First-principles data

| Formula | Space group | System | Theory | Remark | Result |
|---|---|---|---|---|---|
| rhombohedral magnesium cyanamide (MgCN₂) | R3̄m | point defect Sn_Mg, substitution level 1/8 | hybrid DFT (HSE06) | - | substitution energy 4.77 eV |
| NbAuAl | P-6m2 | Ge substituting for Al, 1 in 12 | DFT (LDA) | - | density of states within about 0.4 eV of the Fermi level 0.663 states/eV per atom |
| Y2CuTe | - | (010) film, about 11 Å thick (on the ordered crystal's own axes), with S for the outermost Te | GAM | - | theoretical band gap 0.00 eV |
| AgIn3P2Te2 | P-4m2 | Sb substituting for In (next to 2 P and 2 Te), 1 in 12 | SOGGA | - | theoretical gap between filled and empty levels 0.000 eV |
| BaScSn | P4/nmm | (100) surface, 7.4 Å film | hybrid DFT (HSE06) | - | density of states within about 0.2 eV of the Fermi level 1.000 states/eV per atom |
| orthorhombic ZrNb₂VN₄ | Imm2 | - | r2SCAN+SOC | doubtful: it includes the strain energy of another functional's geometry | formation energy -1.39 eV per atom |
| orthorhombic AuAg | Pmma | (110) facet, d_slab = 12.2 Å | DFT-PBEsol | - | density of states within about 0.2 eV of the Fermi level 0.293 states/eV per atom |
| orthorhombic Mg₂ZnSSe₂ | Cmc2₁ | - | DFT-PBEsol | - | volume 23.6 Å³ per atom |